Ca2PtAu (Amm2), (010) surface, 7.8 Å film by r²SCAN -> WF 3.03 eV
Sr-Au-Sn compound SrAu₃Sn₂ (C2/m), (110) surface plane, thickness t = 9.2 Å by r²SCAN -> surface energy per unit area 0.62 J m-2